Computed values

amorphous SiO2 slab with a surface OH density of 4.1 nm⁻² after a single ligand exchange between (NtBu)2(NMe2)2Mo and O-H* giving O-Mo(NtBu)2(NMe2)* and Me2NH, reaction Mo(NtBu)2(NMe2)* + H2 → MoH(NtBu)2* + HNMe2, 1.45 nm² periodic slab, gas held at 10 Pa; transition-state theory on rev-vdW-DF2//r2SCAN+rVV10 (remark: not checked against measurements; one patch of a glass that a learned potential made; the slab has a lower form); Arrhenius parameter Ea for the rate constant from the adsorbed state at 250 °C: 1.25 eV; log10 of the first-order rate constant for reaction of the adsorbed species, in s⁻¹, at 250 °C: -1.8; lg(k_rev/s⁻¹), T = 250 °C: 3.1; Arrhenius-form activation energy for release of the gaseous product from the surface at 250 °C: 0.77 eV; base-10 logarithm of the product desorption rate constant in s⁻¹ at 250 °C: 10.0; log10 of the reactive uptake coefficient at 250 °C: -14.5